Calculated properties

cubic Cu [Fm-3m, cubic], In solute atom at the (111) surface, unreconstructed, with the B step (close-packed, with a triangular microfacet), on the vicinal (332) surface with terraces 11.7 Å wide, one In per 7.6 Å of step, with In attached to the step as an adatom; DFT (PBEsol) (remark: converged only to about 0.04 eV); change in the work function from the clean surface's -0.06 eV
hexagonal Ru [P63/mmc, hexagonal], H adatom on the (0001) surface, unreconstructed, with the A step (close-packed, with a square microfacet), on the vicinal (01-19) surface with terraces 10.5 Å wide on average, between A and B steps in turn, one H per 8.1 Å of step, with H at the step, in an fcc hollow, bonded to 1 Ru of the step's edge and 2 Ru of the terrace; DFT (PBEsol) (remark: converged only to about 0.04 eV); change in the work function from the clean surface's 0.00 eV